First-principles data

chalcopyrite MgSiAs2, V_Mg^{×}, Mg-rich by r2SCAN meta-GGA -> ΔE_f without atomic relaxation 3.89 eV, change in net magnetisation 0.0 Bohr magnetons